Computed values

When anti-Th3P4-type La4Sb3 (r2SCAN structure) is calculated with PBEsol + Boltzmann transport with a constant mean free path (remark: not checked against measurements; without dispersion, so weakly bound layers or chains may lie too far apart), the relative resistivity change in a transverse magnetic field (orbital effect, averaged over three axes, B times mean free path of 100 T nm) is 2.5 %, the relative resistivity change in a transverse magnetic field (orbital effect, averaged over three axes, B times mean free path of 1000 T nm) is 63 %, the orbital contribution to the longitudinal magnetoresistance at Bλ = 100 T nm, averaged over x, y and z is 1.4 % and the orbital contribution to the longitudinal magnetoresistance at Bλ = 1000 T nm, averaged over x, y and z is 13 %.